First-principles data

DFT (r2SCAN) predicts that HfTa2W2C5 [R-3m] has a ΔHf of -0.5 eV per atom.